Q: What does HSE give for a neutral Ca vacancy in CaSO4 (I41/a) (24-atom cell)?
A: The theoretical widest gap near the Fermi level is 7.325 eV, the theoretical gap between filled and empty levels is 0.099 eV, the net spin moment of the cell is 2 μB and the largest spin moment on one atom is 0.211 μB.

Task: estimate the HSE result for the Hf₂CrSi₂(100) surface (P4/mbm) (6.4 Å film).
Answer: theoretical band gap 0.00 eV

Task: estimate the rVV10 result for hafnium replacing tantalum in 2H-tantalum disulphide (4.17% Hf) (remark: doubtful: this method may have relaxed the cell to another structure than the given one).
Answer: density of states within about 0.4 eV of the Fermi level 0.631 states/eV per atom

Task: estimate the GGA-PBEsol result for zinc replacing tungsten (8-fold site) in W₂As₃ (C2/m) (1 in 12).
Answer: density of states within about 0.4 eV of the Fermi level 0.421 states/eV per atom

Q: What does r²SCAN give for the (11-20) surface of MgZn3Se3Te (P3m1) (8.2 Å film)?
A: The electron affinity is 3.35 eV.

Q: What does GGA-PBEsol give for BaSiN₂ (I4̄2d)?
A: The median energy of the optical transitions is 6.659 eV.

Task: estimate the BEEF-vdW result for the Hf₃Si₂(100) surface (P4/mbm) (10.5 Å film) (remark: doubtful: it includes the strain energy of another functional's geometry).
Answer: surface energy 2.50 J/m²

Q: What does GGA-PBEsol give for the BaCo₂Ga₅(100) surface (Immm) (10.1 Å film)?
A: The surface energy is 1.21 J/m².

Q: What does r²SCAN-L give for nitrogen replacing oxygen in Ra₂LuMoO₆ (I4/mmm) (1 in 18)?
A: The density of states within about 0.4 eV of the Fermi level is 0.355 states/eV per atom.

Q: What does r²SCAN+rVV10 give for Fe₁₃Ir₃ (P4/mmm)?
A: The magnetic moment is 2.41 μB per atom.

Task: estimate the HSE result for the Nb₅In₂(100) surface (C2/m) (5.0 Å film) (remark: doubtful).
Answer: density of states within about 0.2 eV of the Fermi level 0.894 states/eV per atom

Task: estimate the PET-OMat-S (machine-learned potential) result for niobium replacing vanadium in VCr₃ (P4/mmm) (1 in 8).
Answer: substitution energy 0.84 eV